Simulation summary

1. the reaction Hf(NH3)Br3* → Hf(HBr)(NH2)Br2* on Hf/N-terminated HfN(100): harmonic transition-state theory on rev-vdW-DF2 (remark: this method missed its lab check on barriers) lg(k_fwd/s⁻¹) at 200 °C -3.3, lg(k_fwd/s⁻¹) at 300 °C -0.5, lg(k_fwd/s⁻¹) at 400 °C 1.5
2. reaction Sc(Me-amd)3* + H* → Sc(Me-amd)2* + HMe-amd* on Al/Sc-terminated Al3Sc(111) precovered with 6.9 H per nm², 2.03 nm² cell, HMe-amd: N,N'-dimethylacetamidine, Me-amd: N,N'-dimethylacetamidinate: harmonic transition-state theory on optB88-vdW//rev-vdW-DF2 (remark: the same calculation in rev-vdW-DF2 missed its lab check on clean surfaces' barriers; the search may have missed a lower arrangement of the layer; the barrier may be too low, as DFT didn't follow the whole path; a lower path may have been missed; only an estimate, as no saddle converged; may be too fast, as any rise to the separated fragments isn't counted) log10 of the forward rate constant in s⁻¹ at 200 °C, per site at unit coverages -0.9, log10 of the forward rate constant in s⁻¹ at 300 °C, per site at unit coverages 1.6, log10 of the forward rate constant in s⁻¹ at 400 °C, per site at unit coverages 3.3
3. reaction Ir(MeCp)* → Ir(cyclo[C(CH2)CHCHCHCH])* + H* on Ir(100): harmonic transition-state theory on optB88-vdW//rev-vdW-DF2 (remark: the same calculation in rev-vdW-DF2 missed its lab check on barriers; the barrier may be too low, as DFT didn't follow the whole path) lg(k_fwd/s⁻¹) at 200 °C 4.9, lg(k_fwd/s⁻¹) at 300 °C 6.0, lg(k_fwd/s⁻¹) at 400 °C 6.8
4. decomposition of adsorbed CNH to adsorbed CN and adsorbed H on silicon-terminated HfSi(210) (indexed with b < c < a): harmonic transition-state theory on rev-vdW-DF2 (remark: this method missed its lab check on barriers) lg(k_fwd/s⁻¹) at 200 °C 4.6, lg(k_fwd/s⁻¹) at 300 °C 6.2, lg(k_fwd/s⁻¹) at 400 °C 7.3, lg(k_rev/s⁻¹) at 300 °C, site-normalised, unit coverages 4.7
5. the reaction Zr(CH3O)(MeCp)2(CH3)* → Zr(MeCp)2(CH3)* + CH3O* on Al-terminated D023-ZrAl3(110): harmonic transition-state theory on rev-vdW-DF2 (remark: this method missed its lab check on barriers; the barrier may be too low, as DFT didn't follow the whole path) lg(k_fwd/s⁻¹) at 200 °C 3.0, lg(k_fwd/s⁻¹) at 300 °C 4.6, lg(k_fwd/s⁻¹) at 400 °C 5.8, lg(k_rev/s⁻¹) at 300 °C, site-normalised, unit coverages -1.1, log10 of the reaction probability per incident gas molecule at 300 °C -4.6
6. the reaction Mo(CH2CHCH2)Cp(CO)2* → Mo(cyclo[CCHCHCHCH])(CH2CHCH2)(CO)2* + H* on Mo(110) precovered with 4.6 NH per nm², 1.75 nm² cell: harmonic transition-state theory on rev-vdW-DF2 (remark: this method missed its lab check on clean surfaces' barriers; the barrier may be too high, as the path starts above the reactants' lowest state; may be too fast, as any rise to the separated fragments isn't counted) lg(k_fwd/s⁻¹) at 200 °C -1.7, lg(k_fwd/s⁻¹) at 300 °C 0.9, lg(k_fwd/s⁻¹) at 400 °C 2.7, log10 γ (reaction probability per gas-phase collision with the surface, no blocking by the layer, 300 °C) 0.0
7. dissociation of adsorbed Al(CH3)2Cl into adsorbed Al(CH3)2 and Cl on CH3-precovered Al/Co-terminated CoAl(110) (6.6 CH3/nm²), cell cross-section 0.91 nm^2: harmonic transition-state theory on RPBE//rev-vdW-DF2 (remark: the layer rearranges into a higher form than its reference, and a lower one may exist; an adsorbed state may be short-lived; the barrier may be too high, as the path starts above the reactants' lowest state; the saddle has no imaginary mode on a rigid slab; the reactant is unbound in this method, so this means little) lg(k_fwd/s⁻¹) at 200 °C 3.5, lg(k_fwd/s⁻¹) at 300 °C 5.1, lg(k_fwd/s⁻¹) at 400 °C 6.2
8. reaction Co(tmeda)Cl2* → Co(CH3N(CH3)CH2CHN(CH3)CH3)Cl2* + H* on Si-terminated CoSi2(111) precovered with 6.1 I per nm², 1.49 nm² cell, tmeda: tetramethylethylenediamine: harmonic transition-state theory on rev-vdW-DF2 (remark: this method missed its lab check on clean surfaces' barriers; an adsorbed state may be short-lived; the barrier may be too high, as the path starts above the reactants' lowest state; the layer rearranges into a higher form than its reference, and a lower one may exist; the search may have missed a lower arrangement of the layer; may be too fast, as any rise to the separated fragments isn't counted) lg(k_fwd/s⁻¹) at 200 °C -9.7, lg(k_fwd/s⁻¹) at 300 °C -5.7, lg(k_fwd/s⁻¹) at 400 °C -2.8
9. the reaction CH3OH* → CH3O* + H* on Rh(111) precovered with 11.9 O per nm², 1.01 nm² cell: harmonic transition-state theory on r²SCAN+rVV10//rev-vdW-DF2 (remark: the same calculation in rev-vdW-DF2 missed its lab check on clean surfaces' barriers; the slab's lower magnetic state isn't used) lg(k_fwd/s⁻¹) at 200 °C -1.0, lg(k_fwd/s⁻¹) at 300 °C 1.5, lg(k_fwd/s⁻¹) at 400 °C 3.2, lg(k_rev/s⁻¹) at 300 °C, site-normalised, unit coverages 10.2, log10 γ (reaction probability per gas-phase collision with the surface, no blocking by the layer, 300 °C) -6.8
10. the reaction Al(Me-amd)* → Al* + Me-amd* on Al/Cu-terminated η2-CuAl(001) (axes b < c < a), Me-amd: N,N'-dimethylacetamidinate: harmonic transition-state theory on r²SCAN+rVV10//rev-vdW-DF2 (remark: the same calculation in rev-vdW-DF2 missed its lab check on barriers; the barrier may be far too high, as the path may not begin at the reactant's lowest pose; DFT didn't follow the whole path) lg(k_fwd/s⁻¹) at 200 °C 7.4, lg(k_fwd/s⁻¹) at 300 °C 8.6, lg(k_fwd/s⁻¹) at 400 °C 9.4, lg(k_rev/s⁻¹) at 300 °C, site-normalised, unit coverages 4.2
11. the reaction Ru(tmm)(CO)3* → Ru(CO)3* + tmm* on Ru(10-15) precovered with 8.9 NH per nm², 1.69 nm² cell, tmm: trimethylenemethane: harmonic transition-state theory on optB88-vdW//rev-vdW-DF2 (remark: the same calculation in rev-vdW-DF2 missed its lab check on clean surfaces' barriers; no saddle, as the path falls straight to the products; may be too fast, as any rise to the separated fragments isn't counted) lg(k_fwd/s⁻¹) at 200 °C 12.6, lg(k_fwd/s⁻¹) at 300 °C 12.7, lg(k_fwd/s⁻¹) at 400 °C 12.7, log10 γ (reaction probability per gas-phase collision with the surface, no blocking by the layer, 300 °C) 0.0
12. the reaction PCH3* → CH3* + P* on Al/Cu-terminated θ-CuAl2(101): harmonic transition-state theory on RPBE//rev-vdW-DF2 lg(k_fwd/s⁻¹) at 200 °C -0.3, lg(k_fwd/s⁻¹) at 300 °C 2.0, lg(k_fwd/s⁻¹) at 400 °C 3.6, lg(k_rev/s⁻¹) at 300 °C, site-normalised, unit coverages 1.0
13. surface decomposition of CH3C(CH2)CH3* to CH3C(CH2)CH2* + H* on the Al termination of NiAl(100): harmonic transition-state theory on rev-vdW-DF2 (remark: this method missed its lab check on barriers) lg(k_fwd/s⁻¹) at 200 °C 2.8, lg(k_fwd/s⁻¹) at 300 °C 4.5, lg(k_fwd/s⁻¹) at 400 °C 5.7, lg(k_rev/s⁻¹) at 300 °C, site-normalised, unit coverages 0.5, log10 of the reaction probability per incident gas molecule at 300 °C 0.0
14. the reaction SiHCl* → SiH* + Cl* on Si/Ti-terminated C54-TiSi2(131) (axes a < b < c): harmonic transition-state theory on RPBE//rev-vdW-DF2 (remark: the saddle has no imaginary mode on a rigid slab) lg(k_fwd/s⁻¹) at 200 °C 12.4, lg(k_fwd/s⁻¹) at 300 °C 12.4, lg(k_fwd/s⁻¹) at 400 °C 12.4, lg(k_rev/s⁻¹) at 300 °C, site-normalised, unit coverages 6.2
15. surface decomposition of Al(CH3)F2* to Al(CH3)F* + F* on the Al termination of Ni2Al3(10-11): harmonic transition-state theory on rev-vdW-DF2 (remark: this method missed its lab check on barriers) lg(k_fwd/s⁻¹) at 200 °C 7.7, lg(k_fwd/s⁻¹) at 300 °C 8.7, lg(k_fwd/s⁻¹) at 400 °C 9.4, lg(k_rev/s⁻¹) at 300 °C, site-normalised, unit coverages 11.8, log10 of the reaction probability per incident gas molecule at 300 °C 0.0
16. PO_ads → O_ads + P_ads on the (111) surface of platinum: harmonic transition-state theory on RPBE//rev-vdW-DF2 lg(k_fwd/s⁻¹) at 200 °C -13.2, lg(k_fwd/s⁻¹) at 300 °C -8.7, lg(k_fwd/s⁻¹) at 400 °C -5.5, lg(k_rev/s⁻¹) at 300 °C, site-normalised, unit coverages 3.8
17. dissociation of adsorbed MoO2Br2 into MoO2Br* and Br* on Si-terminated MoSi2(112) (tetragonal phase) bearing 6.5 CH3 per nm², cell cross-section 1.24 nm^2: harmonic transition-state theory on rev-vdW-DF2 (remark: this method missed its lab check on clean surfaces' barriers; the surface itself rearranges; the layer rearranges into a higher form than its reference, and a lower one may exist; it may split as it lands; the layer has a lower arrangement that the search missed; the saddle has no imaginary mode on a rigid slab; may include a further rebuilding of the surface; may be too fast, as any rise to the separated fragments isn't counted) lg(k_fwd/s⁻¹) at 200 °C 8.0, lg(k_fwd/s⁻¹) at 300 °C 8.8, lg(k_fwd/s⁻¹) at 400 °C 9.4
18. reaction Ni(EtCp)2* + H* → Ni(EtCp)* + EtCpH* on Ni/Si-terminated NiSi(111) precovered with 2.6 H per nm², 1.54 nm² cell, EtCpH: 1-ethylcyclopentadiene: harmonic transition-state theory on optB88-vdW//rev-vdW-DF2 (remark: the same calculation in rev-vdW-DF2 missed its lab check on clean surfaces' barriers; the layer rearranges into a higher form than its reference, and a lower one may exist; the barrier may be too low, as DFT didn't follow the whole path; DFT didn't follow the whole path; the saddle is mainly another motion than the bond's breaking; may be too fast, as any rise to the separated fragments isn't counted) log10 of the forward rate constant in s⁻¹ at 200 °C, per site at unit coverages 1.0, log10 of the forward rate constant in s⁻¹ at 300 °C, per site at unit coverages 3.2, log10 of the forward rate constant in s⁻¹ at 400 °C, per site at unit coverages 4.7